DFT results

Fe2Cr3O12 (space group R-3); r²SCAN+U; highest magnetic moment on any atom 3.98 μ_B; Js 0.00 T; energy advantage of parallel spin alignment over the best alternative arrangement -8 meV per magnetic atom
Ba2SrFe2O6 (space group I4/mmm); r²SCAN+U; highest magnetic moment on any atom 3.75 μ_B; Js 0.00 T; energy advantage of parallel spin alignment over the best alternative arrangement -179 meV per magnetic atom